Calculated properties

compound  symmetry  case  functional  remark  result
LaF3(0001) facet  -  ligand transfer F* + SiCl2(CH3)2 → Cl* + SiFCl(CH3)2, which hands Cl to a top La atom (originally bonded to 9 F), periodic surface cell, 1.33 nm² in area  rev-vdW-DF2//r²SCAN+rVV10  not checked against measurements; other bonds change too  ΔE_rxn (separated reactants → separated products) -0.48 eV; reaction energy to the adsorbed products, referenced to the separated reactants, excluding desorption -1.12 eV; energy change on desorption of the gaseous product 0.65 eV
Ir(C2H5)Cl2* → Ir(C2H4)Cl2* + H* on Ir(111)  -  -  rev-vdW-DF2  this method missed its lab check; further bonds break past the saddle  transition-state energy relative to the adsorbed reactant 0.04 eV
non-crystalline Al2O3 with 7.2 surface OH groups per square nanometer  -  trimethylgallium adsorbed, 1.11 nm² slab cell, gas phase at 10 Pa  transition-state theory on optB88-vdW//r²SCAN+rVV10  not checked against measurements; includes a surface proton's move; one patch of a glass that a learned potential made; the slab has a lower form  log10 of the equilibrium fractional coverage by the intact molecule at 250 °C, ignoring reactions -3.3
amorphous Si3N4 with 4.3 NH2 and 4.3 NH per nm²  -  C atom (bonded to 3 H and Al; one of 2 alike) of intact adsorbed AlMe2Cl, coverage 0.86 per nm²  PBEsol ΔSCF on r²SCAN+rVV10 geometries  not checked against measurements; one small patch, and a learned potential made the glass; the surface is metastable, as it has a lower form  C 1s photoelectron binding-energy shift ΔE_b, taking C bonded to 3 H and Al in gaseous AlCl(CH3)2 as zero -2.84 eV
unsupported (001) thin film of brookite-phase TiO2 with 6 cation layers  -  hkl in the 9.2 × 5.4 × 5.1 Å cell setting, 1 H2O/50 Å² adsorbed on each face  r²SCAN on r²SCAN+rVV10 geometries  not checked against measurements; sensitive to the arrangement of H  absolute value of the vacuum-level discontinuity across the film 0.00 eV
amorphous oxide of In and Ga in the atomic ratio 2:1  -  O atom (bonded to 2 In and 1 Ga; 3.59 Å from the defect) at interstitial H (charge -1; as H on metal; nearest metals In at 1.9 Å, Ga at 2.4 Å, In at 2.6 Å, Ga at 2.9 Å and In at 3.0 Å)  r2SCAN  such values missed their lab check; a learned potential made the glass; usually not the lowest form at this charge  C_Q(¹⁷O) 5.87 MHz; asymmetry parameter of the nuclear quadrupole interaction 0.25
boron carbide  Cm  As_C center, site 2a, first shell 6 × B at 1.74 Å on average, μ_i = μ_i(elemental)  r²SCAN with HSE06 band edges  not converged with the cell's size; not checked against measurements  E_form (E_F at midgap) 3.02 eV; stable charge state q at midgap E_F 1 e
OH/Al3Ta(110) adlayer system with Al termination  -  slab area 1.4 × 10⁻¹⁴ cm² per cell  rev-vdW-DF2  not checked against measurements; the surface itself rearranges; at best metastable in rev-vdW-DF2; lies above a mixture of thinner and denser layers in rev-vdW-DF2; may be far too high, as forms that rebuild the surface were set aside  integral formation energy per adsorbate at 17.2 nm⁻², H2O(g)/H2(g) references -1.22 eV
amorphous In-Ga-Zn oxide (In:Ga:Zn = 10:1:1)  -  In atom (bonded to 6 O; to 5 O without the defect; 3.04 Å from the defect) at an O vacancy holding one H (charge -1; as H on metal; the missing O was bonded to 4 In; nearest metals In at 1.7 Å, In at 1.9 Å, In at 2.2 Å, In at 3.1 Å and In at 3.7 Å)  r2SCAN  such values missed their lab check, which had only other elements; a learned potential made the glass; it may ionize in a larger cell; metals trap two of the electrons, and in HSE06 such forms are almost never as stable as charge +1  C_Q (e²qQ/h) of ¹¹⁵In -271 MHz; asymmetry parameter of the nuclear quadrupole interaction 0.67
reduced-density amorphous InGaZnO4 (ρ = 4.75 g cm⁻³)  -  O atom (bonded to 2 In and 1 Ga; 2.63 Å from the defect) at an O vacancy (charge +2; the missing O was bonded to 2 In and 1 Ga; nearest metals Ga at 1.7 Å, In at 2.5 Å, In at 2.7 Å, Zn at 3.1 Å and In at 3.4 Å)  r2SCAN  not checked against measurements; a learned potential made the glass; without the cell's charged background, about 0.2 eV higher per unit of positive charge; with the core hole its sign may differ  initial-state contribution to the O 1s binding energy shift from the average over O atoms in the defect-free film 0.22 eV; defect-induced initial-state shift in the O 1s binding energy of the same atom 0.33 eV
amorphous SiO2 with 4.1 OH per nm²  -  tricarbonyl(1,3-cyclohexadiene)ruthenium adsorbed on a full inhibitor layer of acetic acid (bound by AcOH + OH* → C2H3O2* + H2O; 3.4 per nm²), 1.45 nm² cell, gas at 10 Pa  transition-state theory on r²SCAN+rVV10  not checked against measurements; one patch of a glass that a learned potential made; the slab has a lower form; with estimated vibrations  log10 of the equilibrium fractional coverage by the intact molecule at 250 °C, ignoring reactions -7.9
gaseous ZrCl2I  -  name: dichloroiodozirconium  r²SCAN-D4//ωB97X-D3(BJ)  not checked against measurements; a ground state's spin is unsure; probably a little low, as the bonds to iodine come out too short  negative-ion vertical detachment energy 1.73 eV
surface-bound SiH4 on (210)-oriented TiSi (silicon termination, axial lengths b < c < a)  -  -  RPBE//rev-vdW-DF2  the same calculation in rev-vdW-DF2 missed its lab check  adsorbate binding energy (negative = attractive) -0.48 eV
a shorted capacitor of wurtzite AlN (0001) between Al(111) electrodes  -  6 cation planes thick, fcc Al strained to fit the film, abrupt single-domain model  r²SCAN+rVV10  not checked against measurements  principal strain ε_min of the electrode constrained to the film lattice (negative if compressive) -2.9 %; maximum principal strain of the electrode matched to the film (tensile positive) -2.9 %
single Mo atom adsorbed at the B step edge (triangular microfacet) of Cu(111)  -  -  transition-state theory on r²SCAN+rVV10  this method missed its lab check on barriers; the adatom is metastable, as it's lower once it enters or rearranges the surface; the prefactor is assumed, and may be tenfold off; only a scale, as the barrier is under 3 kT  frequency per pathway of exchange descent at the step edge at 400 °C 4.7e+10 s⁻¹
H interstitial near the amorphous SiO2/amorphous InGaZnO4 interface  -  within amorphous InGaZnO4, 4.0 Å off interface 2, attached to 1 O in charge state q = +1, to 1 Ga in charge state q = -1  HSE06  one site in one model; shallow levels aren't counted; its depth differs with its charge  only stable charge state within the gap of amorphous InGaZnO4 1 e
TiN (100), bare  -  reaction [CHO2]* + Ru(tmm)(CO)3 → [CHO2]Ru(tmm)(CO)2* + CO (Ru(tmm)(CO)3 = tricarbonyl(trimethylenemethane)ruthenium) at a full inhibitor layer of HCOOH (bound by HCOOH → CHO2* + ½ H2; 5.6 per nm²), 1.78 nm² of surface per supercell  optB88-vdW//r²SCAN+rVV10  not checked against measurements  ΔE, separated reactants → adsorbed products 1.28 eV; ΔE_rxn (separated reactants → separated products) 1.29 eV
untwisted double-layer WS2 with staggered AbA BcB stacking order  -  stacking read from the bottom up, capitals denote anions, doped in a symmetric double-gate geometry, carrier temperature 300 K, ions clamped, steps taken as upper minus lower vacuum after extrapolating each to halfway between the outermost atomic planes  rev-vdW-DF2  the same calculation in r2SCAN+rVV10 missed its lab check  step in electrostatic potential with 3×10¹³ free holes per cm² -43.4 mV; step in electrostatic potential with 1×10¹³ free holes per cm² -54.3 mV; step in electrostatic potential with 0.3×10¹³ free holes per cm² -58.9 mV; potential step at charge neutrality -61.1 mV; potential step ΔV at 0.3×10¹³ cm⁻² electron doping -55.0 mV; potential step ΔV at 1×10¹³ cm⁻² electron doping -43.4 mV
clean Co(0001)  -  reaction MoO2Cl2 → MoO2Cl* + Cl* at a full inhibitor layer of (dimethylamino)trimethylsilane (bound by SiMe3(NMe2) → SiC5H14N* + ½ H2; 2.0 per nm²), 1.47 nm² slab cell, gas phase at 10 Pa  transition-state theory on optB88-vdW//r²SCAN+rVV10  not checked against measurements; from a constrained structure, not a true saddle; with estimated vibrations  log10 of the surface reaction rate constant relative to the adsorbed state, k in s⁻¹, T = 400 °C 12.6
NO on the bare tungsten (110) surface  -  coverage 0.88 per nm², reacted: split into N (on W) and O (on W), 1 N-O bond opened  rev-vdW-DF2  the same calculation in r2SCAN+rVV10 missed its lab check; other products may be lower  reactive adsorption energy from the gas (negative if exothermic) -7.28 eV
Si–O bond cleavage by aqueous H2PO4⁻ in the low-k organosilicate cluster model Si(CH3)(OH)2-OSiH3  -  associative attack at 1 molar etchant, with 3 more water molecules included explicitly  ωB97M-V/C-PCM//B3LYP-D4  this method missed its lab check  Gibbs free energy of activation ΔG‡ at 25 °C for the greatest climb from the reactants or any previously reached minimum 66.1 kJ/mol; per-bond log10 TST rate (rate in s⁻¹) for 1 M etchant at T = 25 °C 1.2
CH3C(CH)(CH3)NH2 on the (0001) surface of ruthenium  -  -  RPBE//rev-vdW-DF2  the same calculation in rev-vdW-DF2 missed its lab check  formation energy E_f with respect to gaseous CH4, NH3 and H2 3.79 eV
aqueous conversion of [Zr(C2H3O2)(OH)(H2O)6]²⁺ (dodecahedral, singlet, ligand bound by 1 carboxyl O) to [Zr(C2H3O2)(OH)(H2O)5]²⁺ (dodecahedral, singlet, ligand bound by 2 carboxyl O)  -  balanced by liquid water; ligand, in any protonation state: acetate  LC-ωPBE-D3(BJ)/SMD//B3LYP-D4 with no outer waters  not checked against measurements  ΔG⦵ at 25 °C -22.6 kJ/mol
Al(iPr-amd)(C2H5)2 on the Al/Ni-terminated NiAl(110) surface  -  iPr-amd: N,N'-diisopropylacetamidinate  rev-vdW-DF2  this method missed its lab check  adsorbate binding energy (negative = attractive) -0.94 eV; formation energy relative to Al(s), CH4(g), NH3(g) and H2(g) 7.28 eV
amorphous indium gallium zinc oxide with an atomic ratio of In:Ga:Zn = 2:1:1  -  O atom (bonded to 2 In and 2 Zn; 2.83 Å from the defect) at interstitial H (charge +1; as a hydroxyl; nearest metals Zn at 2.5 Å, In at 2.5 Å, In at 2.6 Å, Ga at 2.7 Å and In at 3.1 Å)  LAK on r²SCAN geometries  such values missed their lab check; a learned potential made the glass  C_Q(¹⁷O) -2.26 MHz
the gas-phase dissociative electron attachment e⁻ + GaH(OtBu) → Ga(OtBu) + H⁻  -  -  r²SCAN-D4//ωB97X-D3(BJ)  not checked against measurements  thermodynamic energy threshold E_thr at 0 K 0.53 eV
amorphous In-Ga oxide (In:Ga = 1:1)  -  O atom (bonded to 1 In and 2 Ga; 1.85 Å from the defect) at interstitial H (charge +1; as a hydroxyl; nearest metals In at 2.6 Å, Ga at 2.8 Å, In at 2.8 Å, Ga at 3.0 Å and Ga at 3.0 Å)  r2SCAN  such values missed their lab check; a learned potential made the glass  C_Q(¹⁷O) 3.50 MHz; asymmetry parameter of the nuclear quadrupole interaction 0.49
4H-silicon carbide  -  Mn_i center, 4H host, 1×10²⁰ defects per cm³ in charge state +1, single-mode RTA at 300 K, scattering by free electrons and holes omitted  HSE06 (partly with r²SCAN force constants) + T-matrix and Boltzmann transport  the same calculation in r2SCAN missed its lab check on dopants that give free carriers; the defect's scattering is probably a little low  50% accumulation frequency of the lattice thermal conductivity 3.2 THz; phonon mean free path (MFP) at which cumulative κ reaches 50% of the total 1100 nm
hydroxylated monoclinic HfO2(-111), with 2.3 terminal OH and 2.3 bridging OH per nm², then modified (OH replaced by Cl: 0.8 per nm²)  -  recoil ejection of Cl from the surface, Cl recoil perpendicular to and away from the surface, outermost site, 3 Cl–Hf surface bonds, cell area 1.31 nm², 0 K  r2SCAN  -  mean length of its Cl-Hf bonds to the surface (before the kick) 3.09 Å; Bader partial charge on the recoil chlorine atom before it is kicked -0.74 e; average Bader charge on the bonded Hf neighbours prior to recoil 2.63 e
Al(111) + 0.9 H nm⁻² (terrace)  -  etch step *AlH + *H → AlH2(g) (the Al is an adatom, and takes H from the terrace), periodic surface cell, 1.10 nm² in area  r²SCAN+rVV10  the saddle may be that of another motion  ZPE(TS) − ZPE(IS), with IS the start of the reaction path -0.02 eV
molybdenum disilicide  I4/mmm  freestanding 1.81 nm (110) film, 8-monolayer film, J ∥ [1-10], 300 K  r2SCAN  not checked against measurements  G_ball/W 6.19 G₀/nm; ballistic electrical conductance divided by cross-section area 0.264 ×10¹⁵ S/m²; Sharvin conductance per unit area relative to the bulk value 2.35; ratio of electrical conductivity to that of the bulk for a common constant relaxation time 1.35
Si(100)-(2×1), with one H on each dimer atom  -  etch step F2(g) → F (on a further Si and a further Si) + F (on a further Si), with the surface's Si-Si and Si-Si parted (the first reaction of F2 near the Si-O back bond of (*O)2(*SiH)SiH; O inserted in two of its back bonds), 1.18 nm² cell  r²SCAN+rVV10  not checked against measurements  E(product) − E(separated reactants) -5.60 eV